Simulation summary

Compound & Symmetry & System & Functional & Remark & Result \\
\hline
ordered Hf0.5Zr0.5O2 & Pc & F-for-O substitution neighboring a Sc-for-Hf substitution (F_{O}–Sc_{Hf}), polar orthorhombic phase, Hf and Zr in alternate (001) planes, charge +1, spin 1/2, on the O site with 2 Hf and 1 Zr at a mean 2.11 Å, about C1 symmetry, nucleus: Sc with 6 O at 2.07 to 2.25 Å and 1 F at 2.15 Å, part of the defect, 2.25 Å from the atom with the most spin & r²SCAN on HSE06 geometries & not checked against measurements; a lower, rearranged state exists & nuclear quadrupole coupling constant of ⁴⁵Sc 16.6 MHz \\
amorphous InGaZnO4 quenched at 3 K/ps & - & O atom (bonded to 2 Ga and 2 Zn; 3.17 Å from the defect) at an O vacancy with one H 2.2 Å away (charge -1; as H on metal; the missing O was bonded to 2 Ga and 1 Zn; the metals nearest to the vacant site are Ga at 1.6 Å, Ga at 1.6 Å, Zn at 2.1 Å, Ga at 3.2 Å and Zn at 3.4 Å) & LAK on r²SCAN geometries & such values missed their lab check; a learned potential made the glass; metals trap two of the electrons, and in HSE06 such forms are almost never as stable as charge +1 & nuclear quadrupole coupling constant C_Q of ¹⁷O 3.10 MHz \\
amorphous-state AlOF & - & ligand transfer F* + SiHCl(CH3)2 → H* + SiFCl(CH3)2, which hands H to a top Al atom (originally bonded to 4 F and 2 O), 1.39 nm² cell & HSE06-D3(BJ)//r²SCAN+rVV10 & not checked against measurements; one site of one small amorphous model; the starting site has a lower form & ΔE_ads before reaction (negative if bound) -0.93 eV; reaction energy from the separated reactants to the separated products 0.48 eV; energy of the adsorbed products relative to the separated reactants, before desorption 0.60 eV \\
Ru at the Cu/rock-salt TaN coincidence interface (Cu(111) ∥ TaN(111), Ta-terminated) & - & one solute atom per 0.72 nm², matched at 13:9 surface cells, rotated by 13.9°, TaN strained by -2.3% and -2.3% & DFT (r2SCAN) & this method missed its lab check; an idealized interface, with no sites tried inside the TaN; the partner has distorted; the conductor would break within itself first & Rice-Wang ΔW_sep per solute, solute retained on the cleaved Cu surface (< 0 embrittling) 0.92 eV; segregation-induced change in ideal work of fracture per unit area, solute ending up on the Cu fracture surface 0.20 J m-2 \\